Computed values

α-Al<sub>2</sub>O<sub>3</sub>, zinc dopant on an aluminum site (Zn<sub>Al</sub>), most stable configuration of each charge state by HSEsol (remark: the supercell may bias an open shell's anisotropy; not checked against measurements) -> dE_f/dε for biaxial strain in the (001) plane, tension positive, q = 0 -108 meV/%, minimum ∂E<sub>form</sub>/∂ε over orientations, uniaxial tension along [100] with lateral relaxation, charge state 0 -61 meV/%, rate of change of the formation energy with uniaxial-stress tensile strain along [100], q = 0, highest value over orientations -23 meV/%
anatase (TiO<sub>2</sub>), copper dopant on a titanium site (Cu<sub>Ti</sub>), most stable configuration of each charge state by DD-r2SCAN (remark: the supercell may bias an open shell's anisotropy; not checked against measurements) -> strain derivative of the defect formation energy, dE_f/dε, for biaxial tension in the (001) plane, q = -1, E<sub>F</sub> at the VBM -61 meV/%, formation energy change per unit tensile strain under [100] uniaxial stress, q = -1, E<sub>F</sub> at the valence band maximum -24 meV/%
β-Ga<sub>2</sub>O<sub>3</sub>, rhenium dopant on a gallium site (Re<sub>Ga</sub>), most stable configuration of each charge state by hybrid DFT (HSE06) (remark: the supercell may bias an open shell's anisotropy; not checked against measurements) -> strain derivative of the defect formation energy, dE_f/dε, for biaxial tension in the (001) plane, q = +2, E<sub>F</sub> at the VBM -61 meV/%, formation energy change per unit tensile strain under [100] uniaxial stress, q = +2, E<sub>F</sub> at the valence band maximum 12 meV/%
rutile GeO2 (space group P42/mnm), As on Ge's site next to a vacancy of Ge, in its lowest form at each charge by HSEsol (remark: the supercell may bias an open shell's anisotropy; not checked against measurements) -> strain derivative of the defect formation energy, dE_f/dε, for biaxial tension in the (001) plane, q = -2, E<sub>F</sub> at the VBM -159 meV/%, lowest slope of formation energy vs. tensile strain among defect orientations, uniaxial stress along [100], charge -2, Fermi level at the valence band maximum -54 meV/%, upper limit over orientations of the formation energy vs. tensile strain slope, uniaxial stress along [100], charge -2, Fermi energy at the valence band edge -29 meV/%
O4 Si1 Zr1 (space group I4<sub>1</sub>/amd), vacancy on the oxygen sublattice paired with an interstitial hydrogen atom (V<sub>O</sub>–H<sub>i</sub>), most stable configuration of each charge state by hybrid DFT (HSE06) (remark: the supercell may bias an open shell's anisotropy; not checked against measurements) -> strain derivative of the defect formation energy, dE_f/dε, for biaxial tension in the (001) plane, q = -2, E<sub>F</sub> at the VBM 15 meV/%, lowest slope of formation energy vs. tensile strain among defect orientations, uniaxial stress along [100], charge -2, Fermi level at the valence band maximum -32 meV/%, upper limit over orientations of the formation energy vs. tensile strain slope, uniaxial stress along [100], charge -2, Fermi energy at the valence band edge 46 meV/%
low quartz (SiO<sub>2</sub>), carbon dopant on a silicon site (C<sub>Si</sub>), most stable configuration of each charge state by DFT (r2SCAN) (remark: the supercell may bias an open shell's anisotropy; not checked against measurements) -> strain derivative of the defect formation energy, dE_f/dε, for biaxial tension in the (001) plane, q = +1, E<sub>F</sub> at the VBM 64 meV/%, lowest slope of formation energy vs. tensile strain among defect orientations, uniaxial stress along [100], charge +1, Fermi level at the valence band maximum 4 meV/%, upper limit over orientations of the formation energy vs. tensile strain slope, uniaxial stress along [100], charge +1, Fermi energy at the valence band edge 72 meV/%
Mg1 O1, titanium dopant on a magnesium site (Ti<sub>Mg</sub>), most stable configuration of each charge state by DFT (r2SCAN) (remark: the supercell may bias an open shell's anisotropy; not checked against measurements) -> biaxial strain coefficient of the defect formation energy ((001) plane, tensile positive), lowest value over all orientations, charge state +1, Fermi energy at the valence-band edge -55 meV/%, maximum dE_f/dε over defect orientations for biaxial tensile strain in the (001) plane, q = +1, E<sub>F</sub> at the VBM -22 meV/%, lowest slope of formation energy vs. tensile strain among defect orientations, uniaxial stress along [110], charge +1, Fermi level at the valence band maximum -26 meV/%, upper limit over orientations of the formation energy vs. tensile strain slope, uniaxial stress along [110], charge +1, Fermi energy at the valence band edge -11 meV/%
A-La<sub>2</sub>O<sub>3</sub>, silicon dopant on a lanthanum site paired with a vacancy on the oxygen sublattice (Si<sub>La</sub>–V<sub>O</sub>), most stable configuration of each charge state by DD-r2SCAN (remark: the supercell may bias an open shell's anisotropy; not checked against measurements) -> strain derivative of the defect formation energy, dE_f/dε, for biaxial tension in the (001) plane, q = +2, E<sub>F</sub> at the VBM 260 meV/%, lowest slope of formation energy vs. tensile strain among defect orientations, uniaxial stress along [100], charge +2, Fermi level at the valence band maximum -1 meV/%, upper limit over orientations of the formation energy vs. tensile strain slope, uniaxial stress along [100], charge +2, Fermi energy at the valence band edge 76 meV/%
monoclinic HfO<sub>2</sub>, sulfur dopant on an oxygen site (S<sub>O</sub>), most stable configuration of each charge state by hybrid DFT (HSE06) (remark: the supercell may bias an open shell's anisotropy; not checked against measurements) -> strain derivative of the defect formation energy, dE_f/dε, for biaxial tension in the (001) plane, q = -1, E<sub>F</sub> at the VBM -314 meV/%, formation energy change per unit tensile strain under [100] uniaxial stress, q = -1, E<sub>F</sub> at the valence band maximum -72 meV/%
β-Si<sub>3</sub>N<sub>4</sub> (space group P6<sub>3</sub>/m), silicon antisite on the nitrogen site paired with a vacancy on the nitrogen sublattice (Si<sub>N</sub>–V<sub>N</sub>), most stable configuration of each charge state by DD-r2SCAN (remark: the supercell may bias an open shell's anisotropy; not checked against measurements) -> strain derivative of the defect formation energy, dE_f/dε, for biaxial tension in the (001) plane, q = +1, E<sub>F</sub> at the VBM -427 meV/%, lowest slope of formation energy vs. tensile strain among defect orientations, uniaxial stress along [100], charge +1, Fermi level at the valence band maximum -181 meV/%, upper limit over orientations of the formation energy vs. tensile strain slope, uniaxial stress along [100], charge +1, Fermi energy at the valence band edge -92 meV/%
Ga1 In1 O4 Zn1 (space group P2/m), nitrogen dopant on an oxygen site paired with a silicon dopant on a gallium site (N<sub>O</sub>–Si<sub>Ga</sub>), ordered cations, ground-state configuration in each charge state by hybrid DFT (HSE06) (remark: the supercell may bias an open shell's anisotropy; not checked against measurements) -> strain derivative of the defect formation energy, dE_f/dε, for biaxial tension in the (001) plane, q = +1, E<sub>F</sub> at the VBM 149 meV/%, formation energy change per unit tensile strain under [100] uniaxial stress, q = +1, E<sub>F</sub> at the valence band maximum 33 meV/%
monoclinic ZrO<sub>2</sub> (space group P2<sub>1</sub>/c), cobalt dopant on a zirconium site (Co<sub>Zr</sub>), most stable configuration of each charge state by DD-r2SCAN (remark: the supercell may bias an open shell's anisotropy; not checked against measurements) -> strain derivative of the defect formation energy, dE_f/dε, for biaxial tension in the (001) plane, q = -2, E<sub>F</sub> at the VBM -60 meV/%, formation energy change per unit tensile strain under [100] uniaxial stress, q = -2, E<sub>F</sub> at the valence band maximum -92 meV/%
Hf1 O4 Zr1 (space group Pc), titanium dopant on a hafnium site paired with an interstitial hydrogen atom (Ti<sub>Hf</sub>–H<sub>i</sub>), ordered phase of the alloy, minimum-energy defect configuration at each q by DFT (r2SCAN) (remark: the supercell may bias an open shell's anisotropy; not checked against measurements) -> dE_f/dε for biaxial strain in the (001) plane, tension positive, q = 0 27 meV/%, strain derivative of the defect formation energy under uniaxial tension along [100], charge state 0 9 meV/%
C-type Y2O3, Mn on Y's site, in its lowest form at each charge by hybrid DFT (HSE06) (remark: the supercell may bias an open shell's anisotropy; not checked against measurements) -> minimum dE_f/dε over defect orientations for biaxial tensile strain in the (001) plane, charge state 0 49 meV/%, largest (most positive or least negative) strain derivative of the formation energy among defect orientations, (001) biaxial tension, q = 0 142 meV/%, minimum ∂E<sub>form</sub>/∂ε over orientations, uniaxial tension along [110] with lateral relaxation, charge state 0 5 meV/%, rate of change of the formation energy with uniaxial-stress tensile strain along [110], q = 0, highest value over orientations 109 meV/%
c-In<sub>2</sub>O<sub>3</sub>, interstitial oxygen (O<sub>i</sub>), most stable configuration of each charge state by hybrid DFT (HSE06) (remark: the supercell may bias an open shell's anisotropy; not checked against measurements) -> biaxial strain coefficient of the defect formation energy ((001) plane, tensile positive), lowest value over all orientations, charge state +1, Fermi energy at the valence-band edge -127 meV/%, maximum dE_f/dε over defect orientations for biaxial tensile strain in the (001) plane, q = +1, E<sub>F</sub> at the VBM -69 meV/%, lowest slope of formation energy vs. tensile strain among defect orientations, uniaxial stress along [110], charge +1, Fermi level at the valence band maximum -76 meV/%, upper limit over orientations of the formation energy vs. tensile strain slope, uniaxial stress along [110], charge +1, Fermi energy at the valence band edge -10 meV/%
hafnon (HfSiO<sub>4</sub>), manganese dopant on a hafnium site (Mn<sub>Hf</sub>), most stable configuration of each charge state by DFT (r2SCAN) (remark: the supercell may bias an open shell's anisotropy; not checked against measurements) -> strain derivative of the defect formation energy, dE_f/dε, for biaxial tension in the (001) plane, q = -2, E<sub>F</sub> at the VBM -66 meV/%, formation energy change per unit tensile strain under [100] uniaxial stress, q = -2, E<sub>F</sub> at the valence band maximum -31 meV/%
tetragonal rutile SnO<sub>2</sub>, titanium dopant on a tin site (Ti<sub>Sn</sub>), most stable configuration of each charge state by DD-r2SCAN (remark: the supercell may bias an open shell's anisotropy; not checked against measurements) -> strain derivative of the defect formation energy, dE_f/dε, for biaxial tension in the (001) plane, q = +1, E<sub>F</sub> at the VBM 41 meV/%, formation energy change per unit tensile strain under [100] uniaxial stress, q = +1, E<sub>F</sub> at the valence band maximum 8 meV/%